First-principles data

crystal & symmetry & system & theory & result & lab value \\
\hline
GaBNP & Amm2 & - & r2SCAN+rVV10 & theoretical density 3.321 g cm⁻³; mean NN distance 1.787 Å; unit-cell edge length a 6.966 Å; unit-cell parameter b 3.203 Å; c 16.88 Å; avg. 1NN shell distance (Ga site) 1.767 Å & - \\
fluorite HfH$_2$ & Fm$\bar{3}$m & - & DFT (PBE) & theoretical density 11.33 g cm⁻³; mean NN distance 2.048 Å; unit-cell edge length a 4.730 Å; ⟨d$_{NN}$⟩ (Hf site, 8-fold coordination) 2.048 Å & HfH2 (tetragonal, I4/mmm): density = 11.4 g/cm³ (298 K) \\
Cs$_2$Ge$_2$Cl$_3$I$_3$ & P$\bar{4}$m2 & - & DFT (PBEsol) & theoretical density 4.302 g cm⁻³; mean NN distance 2.961 Å; unit-cell edge length a 5.582 Å; c 11.12 Å; ⟨d$_{NN}$⟩ (Ge site, 6-fold coordination) 2.789 Å & - \\
CrCo$_2$Si Heusler alloy & - & - & DFT (PBE) & theoretical density 7.361 g cm⁻³; mean NN distance 2.439 Å; unit-cell edge length a 5.632 Å; ⟨d$_{NN}$⟩ (Cr site, 8-fold coordination) 2.439 Å & - \\
4H-SiC & P6$_3$mc & - & DFT (PBEsol) & theoretical density 3.204 g cm⁻³; mean NN distance 1.888 Å; unit-cell edge length a 3.083 Å; c 10.09 Å; minimum distance from Si to any other atom 1.887 Å & density = 3.22 g/cm³ (4H, 298 K, from lattice parameters), a = 3.081, c = 10.085 Å (4H) \\
cubic perovskite TiSrO$_3$ & - & +1.6% [110] uniaxial strain & DFT (PBEsol) & theoretical density 5.123 g cm⁻³; mean NN distance 2.107 Å; shortest Ti–neighbor distance in the first coordination shell 1.940 Å; largest Ti–ligand distance in the first coordination shell 1.958 Å; strain averaged over the two transverse directions -0.389 % & unstrained TiSrO3 (cubic, Pm-3m): density = 5.1 g/cm³ (298 K) \\
ReS₈Sn₂W & P3m1, #156 & - & PBE+D3(BJ) & theoretical density 6.117 g cm⁻³; mean NN distance 2.495 Å; unit-cell edge length a 3.385 Å; c 23.64 Å; ⟨d$_{NN}$⟩ (Sn site, 6-fold coordination) 2.553 Å & - \\
PbSiSb$_2$ & R3m & - & PBE+D3(BJ) & theoretical density 5.713 g cm⁻³; mean NN distance 2.682 Å; unit-cell edge length a 4.154 Å; c 27.94 Å; avg. 1NN shell distance (Sb site) 2.641 Å & - \\
InSc$_2$N$_3$ & C2/m & C2/m ordered phase, 50% dissimilar pairs & DFT (PBE) & theoretical density 5.666 g cm⁻³; mean NN distance 2.257 Å; unit-cell edge length a 16.79 Å; unit-cell parameter b 3.245 Å; c 5.621 Å; cell angle beta (conventional cell) 109.1 degrees & - \\
NaLaHfPbO6 & F-43m & - & r2SCAN meta-GGA & theoretical density 7.570 g cm⁻³; mean NN distance 2.214 Å; unit-cell edge length a 8.266 Å; ⟨d$_{NN}$⟩ (Pb site, 6-fold coordination) 2.106 Å & - \\
TaLuN$_2$F$_2$ & P$\bar{4}$m2 & - & DFT (PBE) & theoretical density 9.633 g cm⁻³; unit-cell edge length a 3.633 Å; c 5.511 Å & - \\
InFeCo$_2$ & P4/mmm & - & DFT (PBE) & theoretical density 8.925 g cm⁻³; mean NN distance 2.539 Å; unit-cell edge length a 2.970 Å; c 6.085 Å; ⟨d$_{NN}$⟩ (In site, 8-fold coordination) 2.717 Å & - \\